First-principles data

According to SevenNet-l3i5 (machine-learned potential), Cu$_{3}$Sn$_{4}$ [C2/m, no. 12] has a formation energy from the elements of 0.02 eV/atom.

According to r²SCAN-L, MgZr$_{2}$Ti [P4/mmm, no. 123] has a formation energy from the elements of -0.01 eV/atom.

At the r2SCAN meta-GGA level, K$_{4}$PdP$_{2}$S$_{8}$ [P-1, no. 2] shows a formation energy from the elements of -1.02 eV/atom.

At the HSE06 hybrid DFT level, Sr$_{4}$P$_{2}$HBr [R-3m, no. 166] (remark: doubtful: it includes the strain energy of another functional's geometry) shows a formation energy from the elements of -1.31 eV/atom.

According to r²SCAN+rVV10, Na2SiTeO6 [R3] has a formation energy from the elements of -2.03 eV/atom.

According to DFT (PBEsol), Y$_{2}$Pt$_{3}$RhAl$_{2}$ [P3m1, no. 156] has a formation energy from the elements of -1.08 eV/atom.

According to HSE06 hybrid DFT, BaMgAsBr [P4/nmm, no. 129] has a formation energy from the elements of -1.49 eV/atom.

According to MS-PBEl, SrAg$_{2}$S$_{2}$ [I4$_{1}$/amd, no. 141] (remark: doubtful: it includes the strain energy of another functional's geometry) has a formation energy from the elements of -0.90 eV/atom.